Computed values

r2SCAN+rVV10 predicts that 2H-MoSe2 (space group P63/mmc) with Cl replacing 2.08% of the Se atoms (6.7×10²⁰ cm⁻³) (bulk layered crystal, periodic array of neutral dopants, at the undoped r2SCAN+rVV10 lattice, site symmetry 3m) (remark: not checked against measurements; another form is close in energy, and other methods may prefer it; rough, as the carriers share unlike valleys) has an average linear lattice strain if the cell were allowed to relax of -0.106 %, a Δc/c upon cell relaxation of -0.164 %, a basal-plane strain upon cell relaxation of -0.076 %, a dopant lattice expansion coefficient β = (Δa/a)/N of -1.57 Å3 and a computed lattice-strain component of ΔEg upon doping of -0.007 eV.